Simulation summary

* methylated a-SiO₂ (SiOCH model) with 2.8 Si-CH₃ and 1.4 OH per nm², reaction O-H* + MoCl5 → O-MoCl4* + HCl at a full inhibitor layer of butylphosphonic acid (bound by BuPO3H2 + OH* → PC4H10O3* + H2O; 0.7 per nm²), 1.45 nm² cell: r2SCAN+rVV10 (remark: not checked against measurements; one patch of a glass that a learned potential made; the slab may have a lower form) ΔETS (vs. separated reactants) 1.61 eV, energy barrier with respect to the adsorbed state 3.03 eV, change in transition-state energy on inhibition, inhibited minus uninhibited, most favourable site on each surface 1.76 eV, reaction energy with the products still adsorbed, referenced to the separated reactants 0.61 eV, ΔE, separated reactants → separated products 0.94 eV